Within HSE06 ΔSCF on r²SCAN+rVV10 geometries, a surface O atom (bonded to 2 H and Hf; donating an H bond to Cl, donating an H bond to O; 1.2 Å below the adsorbate-free surface's top heavy atom) beside intact adsorbed GaCl3 on amorphous HfO2 with 6.7 OH per nm² (coverage 0.84 per nm²) (remark: its lab check passed, but had no case like this; one small patch, and a learned potential made the glass; a bond of the surface opens) is found to have an EB(O 1s) (adsorbate-free surface E_vac = 0, calibrated to one experimental line) of 537.72 eV and a XPS chemical shift of O 1s from the substrate component of 3.37 eV. An O atom (bonded to 2 Ga and 1 Zn; 2.82 Å from the defect) at interstitial H (charge -1; as H on metal; nearest metals Ga at 1.6 Å, Zn at 1.8 Å, Ga at 2.9 Å, Ga at 3.2 Å and Zn at 3.2 Å) in amorphous gallium-zinc oxide (2:1 Ga:Zn) was studied in HSE06 on r²SCAN geometries (remark: such values missed their lab check; a learned potential made the glass; usually not the lowest form at this charge), where its ¹⁷O quadrupolar coupling constant C_Q equals 5.28 MHz.